DFT results

| formula | space group | functional | computed VBM–CBM gap [eV] |
|---|---|---|---|
| trigonal W2Mo2S3Se5 | P3m1, No. 156 | LDA | 0.55 |